DFT results

Formula & Space group & Case & Method & Remark & Result \\
\hline
rhombohedral Hf$_{6}$TiC$_{7}$ & R$\bar{3}$m, rhombohedral & neutral Hf vacancy (site 3 of 3), 42-atom supercell & hybrid DFT (HSE06) & - & electronic DOS in a window of about ±0.4 eV centered on the Fermi energy 0.219 states/eV per atom \\
orthorhombic Y$_{2}$Pd$_{3}$AgAl$_{4}$ & C222, orthorhombic & Au-for-Pd substitution (4-fold site), 1/9 substitution & DFT-PBEsol & - & ΔE$_{sub}$ 0.27 eV \\
cubic V$_{3}$Si & - & Cr-for-Si substitution, 1/8 substitution & DFT (r2SCAN) & - & lattice parameter along the a axis 4.679 Å; average bond length at the dopant site (12 nearest neighbors) 2.611 Å; relative change in volume per atom -0.220 % \\
LaTeSe2O & P4/nmm & - & DFT (r2SCAN) & - & electronic DOS in a window of about ±0.2 eV centered on the Fermi energy 0.145 states/eV per atom \\
YbRh2Si2 & I4/mmm & neutral Si-on-Rh antisite, 25-atom cell, from the pure elements & OFR2 & doubtful: it includes the strain energy of another functional's geometry & defect formation enthalpy ΔH$_{f}$ 2.68 eV \\
tetragonal Ag$_{4}$SiO$_{4}$ & P4$_{2}$/n, tetragonal & Cr-for-Si substitution, 1/4 substitution & MGGAC & - & total spin magnetic moment of the cell 2 μ_B; maximum local spin moment 1.773 μ_B \\
(100) monoclinic Sc$_{5}$Fe surface & C2/m, monoclinic & 10.2-Å-thick slab & hybrid DFT (HSE06) & - & work function 3.10 eV \\
A15 Mo$_{3}$Si & Pm$\bar{3}$n, cubic & Fe-for-Si substitution, 1/8 substitution & hybrid DFT (HSE06) & - & ΔE$_{sub}$ 1.71 eV \\
ScCo2NiC & P4/mmm & neutral C-on-Ni antisite, 30-atom cell, from the pure elements & DFT-PBEsol & - & defect formation enthalpy ΔH$_{f}$ 1.38 eV \\
rhombohedral Mg$_{2}$PtGaO$_{6}$ & R3, rhombohedral & Si-for-Ga substitution, 1/4 substitution & DFT (r2SCAN) & - & electronic DOS in a window of about ±0.4 eV centered on the Fermi energy 0.381 states/eV per atom \\
(10$\bar{1}$1) rhombohedral Pt$_{2}$NiSi$_{4}$ surface & R$\bar{3}$m, rhombohedral & 9.7-Å-thick slab & HSE12s & - & electronic DOS in a window of about ±0.2 eV centered on the Fermi energy 0.317 states/eV per atom \\
hexagonal TiNiSi & P$\bar{6}$2m, hexagonal & - & BEEF-vdW & doubtful: it includes the strain energy of another functional's geometry & E$_{form}$ -0.78 eV per atom \\